Simulation summary

When a free-standing HfO2 slab (parent phase: polar orthorhombic Pca21, orientation: (111), cation layers: 3) (polar axis along c, 4 H2O adsorbed on each surface per 45 Å² cell) is calculated with one-shot HSE06 on r²SCAN+rVV10 orbitals and geometries (remark: not checked against measurements; some molecules are loosely bound and turn easily; sensitive to the arrangement of H), the IP − IP_bare (each from the bulk valence band edge and averaged over both faces) is -0.67 eV.

When Pd on Cu's site in Cu2O in Pn-3m is calculated with G₀W₀@r²SCAN + r²SCAN relaxation energies (remark: spin-orbit coupling matters here, and is left out; less sure for a partly filled d or f shell; not converged with the cell's size; not checked against measurements), the ε(-1/0) − Ev is 1.07 eV.

We ran PBEsol on RuAl in Pm-3m (fully relaxed (123)[-1-11] shear deformation) (remark: past the first instability in r2SCAN) and found that its τ_true at shear strain γ = 21% is 16.1 GPa, its τ_true at shear strain γ = 22.5% is 16.4 GPa, its τ_true at shear strain γ = 24.5% is 15.9 GPa and its τ_true at shear strain γ = 28% is 13.8 GPa.

When layered hexagonal (held flat) AlN with Mg on 8.33% of the cation sites and Ti on 8.33% of the cation sites (stress-free, one quasi-random Al40Mg4Ti4N48 cell) is calculated with HSE06 on r²SCAN+rVV10 geometries (remark: this method missed its lab check), the calculated band gap (counting any defect levels) is 2.49 eV.